Computed values

With GFN1-xTB (tight binding), we obtain for SnSi7C8 (space group Cm) a V/N of 11.5 Å3/atom.